DFT results

At the r²SCAN+D4 level, BiThO₆I (space group Pc, #7) shows a formation energy of -1.87 eV/atom.
At the PBEsol, fully quasi-harmonic level, HoB₂C₂ (space group P4/mbm, #127) shows a PBEsol orientation-averaged coefficient of linear thermal expansion α at 300 K in the full quasiharmonic approximation of 6.4 10⁻⁶/K.
At the r2SCAN level, Ta₂Na₂O₅F₂ (space group I4₁md, #109) shows a magnetization M of 0.00 μB per atom.
According to r²SCAN+rVV10, CaNaAs (space group P4/nmm, #129) has a ρ of 3.15 g/cm^3, an energy above the lowest-energy combination of other phases of 16 meV/atom and a cohesive energy per atom of 3.16 eV/atom.
At the HSE06 level, AuAg₃I₄ (space group P4̄2m, #111) shows a calculated VBM–CBM gap of 1.95 eV.
According to r2SCAN, Ti3P2H2 (space group R-3m) has a ρ of 4.11 g/cm^3, an energy above the lowest-energy combination of other phases of 53 meV/atom, a cohesive energy per atom of 4.57 eV/atom and an electronic density of states at the Fermi level N(EF) of 0.63 per eV per atom.
At the a learned potential, Reuss's bound at 300 K, on a structure that the potential relaxed and DFT didn't level, Sc4Hf3Ga (space group P-6m2) shows a Reuss bulk modulus at 300 K from a machine-learning interatomic potential of 77 GPa.
At the r2SCAN level, Zr₅Si₃N (space group P6₃/mcm, #193) shows an atomic volume of 16.9 Å³/atom.